clean ruthenium (0001) surface, reaction TiCl4 → TiCl3* + Cl* at a full inhibitor layer of bis(dimethylamino)dimethylsilane (bound by SiMe2(NMe2)2 → SiC6H17N2* + ½ H2; 1.9 per nm²), at a gas pressure of 10 Pa, in a 1.57 nm² simulation cell by transition-state theory on r2SCAN+rVV10 (remark: not checked against measurements; from a constrained structure, not a true saddle; the adsorbed precursor is ionized, so this holds only at about one per cell; the inhibitors move aside, over an unknown barrier; the rate leaves out the wait in a deeper state, so may be far too fast; the top may be a constrained point on the way into the layer; with estimated vibrations) -> log10 of the prefactor of the reaction from the adsorbed state in s⁻¹ at 250 °C 13.0, log10 of the rate constant from the adsorbed state in s⁻¹ at 250 °C 12.4
amorphous SiO2 with 4.1×10¹⁴ OH/cm², reaction O-H* + Ru(EtCp)2 → O-Ru(EtCp)* + EtCpH (Ru(EtCp)2 = bis(ethylcyclopentadienyl)ruthenium) at a full inhibitor layer of butylphosphonic acid (bound by BuPO3H2 + OH* → PC4H10O3* + H2O; 3.4 per nm²), at a gas pressure of 10 Pa, in a 1.45 nm² simulation cell by transition-state theory on r2SCAN+rVV10 (remark: not checked against measurements; from a constrained structure, not a true saddle; one patch of a glass that a learned potential made; the slab has a lower form; with estimated vibrations) -> log10 of the prefactor of the reaction from the adsorbed state in s⁻¹ at 250 °C 11.1, log10 of the rate constant from the adsorbed state in s⁻¹ at 250 °C -63.5